DFT results

the gas-phase electron-impact dissociative ionization TeO₂(OH)₂ + e⁻ → TeO₂(OH)⁺ (rearranged) + OH + 2e⁻ was studied in PBE0-D3(BJ)//ωB97X-D3(BJ) (remark: not checked against measurements), where its thermodynamic threshold energy at 0 K equals 11.95 eV.
the electron-induced heterolytic cleavage GaO₂ → GaO⁺ + O⁻ in the gas phase was studied in CCSD(T)//ωB97X-D3(BJ) (remark: not checked against measurements), where its thermodynamic threshold energy at 0 K equals 11.72 eV.
Within ωB97M-V//ωB97X-D3(BJ), the gas-phase ion-pair formation e⁻ + AlMe2(nBu) → AlMe2⁻ + nBu⁺ (rearranged) + e⁻ (remark: not checked against measurements) is found to have a thermodynamic threshold energy at 0 K of 9.48 eV.
Within r²SCAN-D4//ωB97X-D3(BJ), the gas-phase dissociative electron attachment e⁻ + CF3CF=CH2 → CF3⁻ + CH2=CF (parent molecule: 2,3,3,3-tetrafluoropropene) (remark: not checked against measurements) is found to have a thermodynamic threshold energy at 0 K of 2.71 eV.
the NH₂⁻ + HfF₂ fragmentation channel in DEA to gaseous HfF₂(NH₂) was studied in PBE0-D3(BJ)//ωB97X-D3(BJ) (remark: not checked against measurements; the spin-orbit correction may lower a closed shell slightly too much), where its thermodynamic threshold energy at 0 K equals 3.98 eV.
Within PBE0-D3(BJ)//ωB97X-D3(BJ), the gas-phase ion-pair formation e⁻ + SnMe2(vinyl) → SnMe2⁺ + C2H3⁻ + e⁻ (remark: not checked against measurements) is found to have a thermodynamic threshold energy at 0 K of 9.07 eV.
the gas-phase dissociative electron attachment e⁻ + SnEtCl → SnCl + C2H5⁻ was studied in ωB97M-V//ωB97X-D3(BJ) (remark: not checked against measurements), where its thermodynamic threshold energy at 0 K equals 2.39 eV.
the gas-phase dissociative ionization e⁻ + 4-ClC6H4NH2 → C6H6N (SMILES Nc1cc[c]cc1) + Cl⁺ + 2 e⁻ (parent molecule: 4-chloroaniline) was studied in CCSD(T)//ωB97X-D3(BJ), where its thermodynamic threshold energy at 0 K equals 17.05 eV.